Crystal; Symmetry; System; lab value; Functional; Remark; Result
CoHf2Ge; P21/m; -; -; r2SCAN meta-GGA; -; "lattice parameter a 5.329 angstrom; lattice parameter b 3.718 angstrom; c-axis length 7.408 angstrom; D_calc 11.78 g cm⁻³; mean nearest-neighbour distance 2.535 angstrom; angle β between the conventional lattice vectors a and c 110.2 °"
ordered Zr0.5Ti0.5Se1.5Te0.5; Cm; -; -; r2SCAN+rVV10; -; "D_calc 5.490 g cm⁻³; mean nearest-neighbour distance 2.625 angstrom; lattice parameter a 14.13 angstrom; lattice parameter b 3.729 angstrom; c-axis length 6.469 angstrom; angle β between the conventional lattice vectors a and c 116.7 °"
LiPtPd2; P4/mmm; -; -; PET-OMat-S (machine-learned potential); -; "G_VRH 47.38 GPa; E_VRH 128.6 GPa; elastic modulus C11 177.1 GPa; elastic modulus C12 123.4 GPa; elastic modulus C13 139.0 GPa; elastic modulus C33 197.4 GPa"
CTe2; Cmce; -; -; r2SCAN meta-GGA; -; calculated direct band gap 1.339 eV
AlAuS2; P42/m; -; -; PBEsol+D3(BJ); doubtful: it includes the strain energy of another functional's geometry; formation energy -0.57 eV atom⁻¹
Co2Ni3Pd3; P2/m; -1% uniaxial strain along [010]; -; SevenNet-l3i5 (machine-learned potential); -; "energy difference ΔE with respect to the unstrained lattice 0.702 meV atom⁻¹; axial stress under uniaxial loading (tensile positive) -1.810 GPa"
Ga2Pt4ZrMg; Amm2; under biaxial strain of +3% in the (001) plane; -; PET-OMAD-S (machine-learned potential); -; "energy difference ΔE with respect to the unstrained lattice 16.56 meV atom⁻¹; average in-plane stress (tensile positive) 5.607 GPa"
CrTa5; P-3m1; -; -; MACE-MPA-0 (machine-learned potential); -; lowest optical phonon frequency at Γ (imaginary shown as negative) 88.37 1/cm
Sc6In2N; Fm-3m; +3% biaxial strain in the (111) plane, other dimensions held; -; r2SCAN-L; -; "average DOS within approximately ±0.2 eV of the Fermi level 1.063 states/eV per atom; energy difference ΔE with respect to the unstrained lattice 19.34 meV atom⁻¹; average in-plane stress (tensile positive) 5.233 GPa"
Al3NiCo2; P4/mmm; -; -; DFT (PBEsol); -; V/N 11.4 A^3/atom
SnAg2Cu3; Amm2; -; -; r2SCAN meta-GGA; -; V/N 15.3 A^3/atom
wurtzite ZnTe; P63mc; -1.6% biaxial strain in the (10-10) plane; unstrained ZnTe (zincblende, F-43m): hole mass 0.6 m_e; DFT (PBEsol); -; "direction-averaged hole mass mh (harmonic mean) 0.237 m₀; energy difference ΔE with respect to the unstrained lattice 4.585 meV atom⁻¹; average in-plane stress (tensile positive) -1.581 GPa"
Bi3InAu2; P4/mmm; -; -; PET-OMAD-S (machine-learned potential); -; V/N 24.7 A^3/atom
Ti3S; P6322; -; -; mBEEF; doubtful: the average over energy may be far from the value at the Fermi level itself, and can even change the other way; average DOS within approximately ±0.2 eV of the Fermi level 0.681 states/eV per atom
AlBrF; P-1; -; -; G0W0+BSE; -; "Eb^exc of the direct-exciton ground state 0.780 eV; EX (lowest bright state) 4.499 eV; 589 nm refractive index with excitonic contributions included 1.946"
NbHfSe2Te2; Cm; -; -; r2SCAN+D3(BJ); -; formation energy -0.96 eV atom⁻¹